* Sc4TaRu5 (space group P4/mmm, tetragonal): r2SCAN formation enthalpy -0.6 eV per atom